Task: estimate the ωB97M-V/SMD//B3LYP-D4 result for the second transition state in the aqueous cleavage of the Al-N bond of Al(OH)2(H2O)-NHAl(OH)2(H2O) (a cluster model of AlN) by HO2⁻ (keeping its O-O bond) (3 further explicit waters, etchant at 1 mol/L, a path on which the metal first binds the new group; at this point: Al-N breaks).
Answer: Al-N Wiberg bond order (bond to the leaving group) 0.11, intrinsic atomic orbital charge on the central Al 1.49 e and intrinsic atomic orbital charge on the leaving N -1.08 e

Q: What does ωB97M-V/SMD//B3LYP-D4 give for intermediate IM2 in the Al-N bond-breaking reaction of HF2⁻(aq) with the AlN model cluster Al(OH)2(H2O)-NHAl(OH)2(H2O) (3 further explicit waters, etchant at 1 mol/L, a path on which the metal first binds the new group; at this point: with the bond whole and a new group other than water on the metal)?
A: The Al-N Wiberg bond order (bond to the leaving group) is 0.44, the intrinsic atomic orbital charge on the central Al is 1.53 e and the intrinsic atomic orbital charge on the leaving N is -1.05 e.

Task: estimate the ωB97M-V/SMD//B3LYP-D4 result for TS2 for cleavage of the Al–N bond of the AlN model cluster Al(OH)2(H2O)-NHAl(OH)2(H2O) by H3PO4 in water (3 further explicit waters, etchant at 1 mol/L, a path on which the metal first binds the new group; at this point: Al-N breaks).
Answer: Al-N Wiberg bond order (bond to the leaving group) 0.09, intrinsic atomic orbital charge on the central Al 1.55 e and intrinsic atomic orbital charge on the leaving N -1.08 e

Q: What does ωB97M-V/SMD//B3LYP-D4 give for the first transition state in the aqueous cleavage of the Al-N bond of Al(OH)2(H2O)-NHAl(OH)2(H2O) (a cluster model of AlN) by acetic acid (3 further explicit waters, etchant at 1 mol/L, a path on which the metal first binds the new group; at this point: Al-O forms)?
A: The Al-N Wiberg bond order (bond to the leaving group) is 0.45, the intrinsic atomic orbital charge on the central Al is 1.51 e, the intrinsic atomic orbital charge on the leaving N is -1.06 e and the Al-O Wiberg bond order (forming bond) is 0.14.

Task: estimate the ωB97M-V/SMD//B3LYP-D4 result for the first intermediate in the aqueous cleavage of the Al-N bond of Al(OH)2(H2O)-NHAl(OH)2(H2O) (a cluster model of AlN) by HF2⁻ with NH4⁺ (3 further explicit waters, etchant at 1 mol/L, its parts already together, a path on which the metal first binds the new group; at this point: with the bond whole and a new group other than water on the metal).
Answer: Al-N Wiberg bond order (bond to the leaving group) 0.45, intrinsic atomic orbital charge on the central Al 1.52 e, intrinsic atomic orbital charge on the leaving N -1.05 e and Al-F Wiberg bond order (new bond) 0.43

Task: estimate the ωB97M-V/SMD//B3LYP-D4 result for the intermediate in the aqueous cleavage of the Al-N bond of Al(OH)2(H2O)-NHAl(OH)2(H2O) (a cluster model of AlN) by acetic acid (3 further explicit waters, etchant at 1 mol/L, a path on which the metal first binds the new group; at this point: with the bond whole and a new group other than water on the metal).
Answer: Al-N Wiberg bond order (bond to the leaving group) 0.45, intrinsic atomic orbital charge on the central Al 1.48 e and intrinsic atomic orbital charge on the leaving N -1.05 e

Q: What does ωB97M-V/SMD//B3LYP-D4 give for the first activated complex formed as NH3 splits the aluminum–nitrogen bond of Al(OH)2(H2O)-NHAl(OH)2(H2O) (a cluster mimicking AlN) in aqueous solution (3 further explicit waters, etchant at 1 mol/L, a path on which the metal first binds the new group; at this point: Al-N forms)?
A: The Al-N Wiberg bond order (bond to the leaving group) is 0.46, the intrinsic atomic orbital charge on the central Al is 1.52 e, the intrinsic atomic orbital charge on the leaving N is -1.06 e and the Al-N Wiberg bond order (forming bond) is 0.09.

Task: estimate the ωB97M-V/SMD//B3LYP-D4 result for the transition state in the aqueous cleavage of the Al-N bond of [Al(OH)3-NH2]⁻ (a cluster model of AlN in an alkali) by OH⁻ (3 further explicit waters, etchant at 1 mol/L, hydrolysis; at this point: Al-N breaks) (remark: continuum solvation is poor at so high a charge).
Answer: Al-N Wiberg bond order (bond to the leaving group) 0.16, intrinsic atomic orbital charge on the central Al 1.43 e and intrinsic atomic orbital charge on the leaving N -0.82 e

Q: What does ωB97M-V/SMD//B3LYP-D4 give for the reaction intermediate for Al–N bond cleavage by F⁻ in Al(OH)2(H2O)-NHAl(OH)2(H2O) (AlN cluster model) in aqueous solution (3 further explicit waters, etchant at 1 mol/L, a path on which the metal first binds the new group; at this point: with the bond whole and a new group other than water on the metal)?
A: The Al-N Wiberg bond order (bond to the leaving group) is 0.46, the intrinsic atomic orbital charge on the central Al is 1.57 e, the intrinsic atomic orbital charge on the leaving N is -1.06 e and the Al-F Wiberg bond order (new bond) is 0.56.